When As on O's site in alpha-quartz SiO2 [P3221] (in its lowest form at each charge) is calculated with r²SCAN (remark: the supercell may bias an open shell's anisotropy; not checked against measurements), the formation energy sensitivity to equibiaxial tensile strain in the (001) plane for the defect with charge 0, ∂E_form/∂ε is -138 meV/%, the rate of change of the formation energy with uniaxial-stress tensile strain along [100], q = 0, lowest value over orientations is -104 meV/% and the maximum ∂E_form/∂ε over orientations, uniaxial tension along [100] with lateral relaxation, charge state 0 is -32 meV/%. We ran optB88-vdW//rev-vdW-DF2 on CH3CH2CH2CH2 adsorbed on the Ru(10-11) surface (remark: the same calculation in rev-vdW-DF2 missed its lab check) and found that its E_form using CH4 gas and H2 gas as references is 1.65 eV. We ran r²SCAN on an In atom (bonded to 5 O; 3.95 Å from the defect) at an O vacancy (charge 0; the missing O was bonded to 2 Ga and 1 Zn; nearest metals Zn at 1.5 Å, Ga at 1.5 Å, Ga at 2.6 Å, In at 3.3 Å and In at 3.8 Å) in InGaZnO4 (amorphous, low density, 5.24 g/cm³) (remark: such values missed their lab check, which had only other elements; a learned potential made the glass; includes a lasting rearrangement of the glass) and found that its C_Q (e²qQ/h) of ¹¹⁵In is -273 MHz and its electric-field-gradient (EFG) asymmetry η is 0.50. When the etch step (*Si)SiF3 → *SiF + SiF2(g) (SiF2 leaving; once the site has reacted with 2 HF) on Si(111) with one H on each top Si atom (1.15 nm² supercell) is calculated with transition-state theory on r2SCAN+rVV10 (remark: this method missed its lab check on barriers), the log10 of the first-order rate constant k (s⁻¹) for crossing the barrier at 25 °C is -27.2, the log10 of the first-order rate constant k (s⁻¹) for crossing the barrier at 250 °C is -9.7 and the log10 of the first-order rate constant k (s⁻¹) for crossing the barrier at 600 °C is -0.3. When an ordered monolayer of the sulfonic acid C4H10O3S (R-SO3H → RSO3* + ½ H2, R = butyl) on bare Mo(110) substrate (coverage 4.09 molecules nm⁻², 2 per surface cell) is calculated with rev-vdW-DF2 (remark: this kind of calculation missed its lab check; such changes were mostly too negative), the overlayer-induced change in work function ΔW is -2.94 eV. We ran r2SCAN+rVV10 on w-GaN:In with In at 8.33% of cation sites ((0001) film, biaxial strain ε = -1%, one quasi-random cation arrangement in a Ga44In4N48 cell) (remark: not checked against measurements) and found that its √(C_33^D/ρ) is 8.03 km s⁻¹. We ran r2SCAN-D4//PBE0-D3(BJ) on the gas-phase reaction In(NEt2) → InH + EtN=CHMe (remark: not checked against measurements) and found that its ΔH(298 K) of reaction is 138.3 kJ/mol. We ran rev-vdW-DF2 on the reaction CH3CH2CH2CH* → CH3CH2CH2C* + H* on Si-terminated ZrSi2(021) (axes c < a < b) and found that its C–H distance in the transition state, breaking bond is 1.60 Å, its rigid-slab imaginary frequency at the first-order saddle point, given as a positive number is 1083 cm^-1, its net charge on the adsorbate at the saddle point (Bader partitioning) is -1.45 e and its ZPE correction to E_a,fwd is -0.14 eV. When B2 LaMg (DFT-r2SCAN optimised crystal structure) is calculated with LAK, the v_F (Fermi-surface average) is 4.23 ×10⁵ m/s. When ScNiGe [Pnma] (DFT-r2SCAN optimised structure, b_0 < a_0 < c_0) is calculated with GGA-PBEsol, the areal ballistic conductance for transport normal to the (111) plane is 0.517 ×10¹⁵ S/m². When an In atom (bonded to 6 O at 2.10 to 2.30 Å) in amorphous In-Zn oxide (In:Zn = 2:1) (defect-free, quenched sample 1) is calculated with r²SCAN (remark: such values missed their lab check, which had only other elements; a learned potential made the glass), the C_Q (e²qQ/h) of ¹¹⁵In is -182 MHz and the electric-field-gradient (EFG) asymmetry η is 0.59. When an O interstitial defect in Os [P63/mmc] (O2 partial pressure of 1 bar, provided no compound precipitates) is calculated with r²SCAN (remark: this method missed its lab check on heats of solution), the log₁₀ solubility of O (O/host atomic ratio) at 100 °C is -39.8, the log₁₀ solubility of O (O/host atomic ratio) at 400 °C is -24.2 and the log₁₀ solubility of O (O/host atomic ratio) at 800 °C is -17.0. We ran r2SCAN+rVV10 on tetragonal (P42/nmc) Hf0.5Zr0.5O2 with Gd on 12.5% of the cation sites and Nb on 12.5% of the cation sites (stress-free, one quasi-random Hf12Zr12Gd4Nb4O64 cell) and found that its unit-cell volume per cation site is 34.01 Å3. We ran transition-state theory on optB88-vdW//r2SCAN+rVV10 on the reaction [C5H7O2]* + Mo(C6H6)2 → [C5H7O2]Mo(C6H6)* + C6H6 at a full inhibitor layer of acetylacetone (enol) (bound by Hacac + OH* → C5H7O2* + H2O; 3.6 per nm²), less one molecule per cell, on amorphous Al2O3 with 7.2 OH/nm² (1.11 nm² supercell, gas pressure 10 Pa) (remark: not checked against measurements; one patch of a glass that a learned potential made; the slab has a lower form; with estimated vibrations) and found that its k_B T² d ln k_des/dT for the gaseous product at 250 °C is 0.48 eV and its decadic logarithm of the rate constant for release of the gaseous product from the surface in s⁻¹ at 250 °C is 10.8. When sphalerite-type AlN with 2.08% Zn occupancy of the cation sites and 2.08% O occupancy of the anion sites (zero pressure, one Al47ZnN47O SQS) is calculated with HSE06 on r2SCAN+rVV10 geometries (remark: not checked against measurements), the ΔE_v relative to wurtzite (anion alignment) is -0.01 eV and the conduction band minimum relative to that of the wurtzite phase, anion-aligned is -1.14 eV. When a 5-atom Cu cluster on bare hexagonal La2O3(0001) (most stable configuration found, no reaction with the surface) is calculated with GGA-PBEsol (remark: the same calculation in r2SCAN+rVV10 missed its lab check), the E_b = [n E_adatom/slab − E_cluster/slab − (n − 1) E_slab]/n is 1.41 eV, the binding energy of one atom to the rest of the adsorbed cluster, relative to an isolated adatom (positive if bound) is 1.71 eV, the energy per atom relative to the bulk metal is 1.41 eV, the E_b/n relative to isolated gas-phase atoms (positive = bound) is 2.66 eV and the E_frag (3 + 2 atoms, fragments adsorbed) is 1.79 eV. We ran harmonic transition-state theory on rev-vdW-DF2 on *CH2CH + *O → *C2H2 + *OH on Pt(111) (remark: this method missed its lab check on barriers) and found that its log10(k_f/s⁻¹) at 200 °C, per site at unit coverages is 1.7, its log10(k_f/s⁻¹) at 300 °C, per site at unit coverages is 3.8, its log10(k_f/s⁻¹) at 400 °C, per site at unit coverages is 5.2 and its log10 k_b (s⁻¹ per site, unit coverages) at 300 °C is 3.4. We ran PBEsol ΔSCF on r2SCAN+rVV10 geometries on a surface Ru atom (bonded to 6 Al and 4 Ru, and to 2 C of the adsorbate; 0.1 Å above the adsorbate-free surface's top heavy atom; one of 2 alike) beside intact adsorbed pyrrole on pristine RuAl(110) (θ = 1.00 nm⁻²) (remark: its lab check passed, but had no case like this) and found that its Ru 3d5/2 CLS relative to the substrate component is 0.24 eV. We ran HSE on one H atom captured in an O vacancy in a-InGaZnO_x (In:Ga:Zn = 1:3:2) (mean over 3 sites with 2 In + 1 Ga + 1 Zn around the site) (remark: a learned potential made the glass; not checked against measurements; the RPA puts such levels lower in energy; some of its traps are shallow in r2SCAN, and may ionise in a larger cell) and found that its (+1/-1) CTL below the CBM is -0.32 eV and its E_CBM − ε(+1/-1), with any energy-lowering hop made in each charge state is -0.43 eV. We ran PBEsol ΔSCF on r2SCAN+rVV10 geometries on a C atom (bonded to H and 2 C, and to 2 W of the surface; C-C 1.46 to 1.47 Å, C-surface W 2.43 to 2.45 Å; one of 2 alike) of intact adsorbed PhSH on bare W(110) (coverage 0.88 per nm²) (remark: its lab check passed, but had no case like this; at best metastable, as a reacted form is lower) and found that its binding energy of the C 1s photoemission line (zero at the Fermi level, calibrated using one measured line) is 284.85 eV. We ran LC-ωPBE-D3(BJ)/SMD//B3LYP-D4 on Ge(OSiH3)3-SiH3 + OH⁻(aq) (Ge–Si cleavage, cluster model of SiGe under native oxide) (associative pathway, 3 additional explicit waters, etchant concentration 1 mol/L) (remark: this method missed its lab check; ωB97M-V's barriers for Ge and SiGe are far above those from measured etch rates) and found that its largest free energy barrier at 25 °C measured from the reactants or any preceding minimum is 110.0 kJ/mol and its log10 of the Eyring rate constant per bond (s⁻¹) at 25 °C and 1 M etchant is -6.5. When w-GaN:Y with Y at 8.33% of cation sites (film orientation (0001), biaxial strain +1%, one Ga44Y4N48 SQS, switching path: uniform, via layered hexagonal) is calculated with r2SCAN+rVV10 (remark: not checked against measurements), the polarisation switching barrier is 461.3 meV per formula unit and the energy of the polarization-reversed state with respect to the starting state, for a fixed dopant arrangement is 0.3 meV per formula unit. We ran harmonic transition-state theory on RPBE//rev-vdW-DF2 on the splitting of surface-bound Ta(HI)NI2 into surface-bound TaNI2 and HI on the nitrogen-terminated (10-11) face of the epsilon phase of TaN (remark: the saddle is mainly another motion than the bond's breaking; further bonds break past the saddle) and found that its log₁₀ of the forward rate constant k_f (s⁻¹) at 200 °C is 5.8, its log₁₀ of the forward rate constant k_f (s⁻¹) at 300 °C is 7.0, its log₁₀ of the forward rate constant k_f (s⁻¹) at 400 °C is 7.8 and its log10 k_b (s⁻¹ per site, unit coverages) at 300 °C is 2.1. When polar orthorhombic (Pca21) Hf0.5Zr0.5O2 with Al on 12.5% of the cation sites, Ti on 6.25% of the cation sites and compensating vacancies on 3.12% of the O sites (stress-free, one quasi-random Hf13Zr13Al4Ti2O62 cell) is calculated with DFT-LDA (remark: not checked against measurements; a more distorted form of the stress-free polar phase is lower; uncertain, as one strain is very soft), the Hill bulk modulus, B_H is 147 GPa and the polycrystalline shear modulus in the Hill approximation is 75 GPa.